DFT results

Compound; Symmetry; System; Theory; Remark; Isotropic hyperfine parameter a(⁶⁹Ga) [MHz]; b(⁶⁹Ga) (axial hf term, A∥ = a + 2b) [MHz]
beta-gallium sesquioxide; C2/m; lithium–vacancy complex (Li_Ga–Va_O), charge +2, spin 1, on the Ga site with 4 O at a mean 1.84 Å and the O site with 3 Ga at a mean 1.91 Å, about Cs symmetry, nucleus: Ga with 4 O at 1.83 to 1.89 Å, 1.89 Å from the atom with the most spin, mean of 2 alike; PBEsol on HSE06 geometries; the isotropic part lacks core polarization; -32.6; 0.70
wurtzite gallium mononitride; P63mc; lithium–manganese complex (Li_Ga–Mn_Ga), charge 0, spin 1, about Cs symmetry, nucleus: Ga with 4 N at 1.93 to 2.02 Å, 3.19 Å from the atom with the most spin; HSE06; the isotropic part lacks core polarization; 24.2; 1.28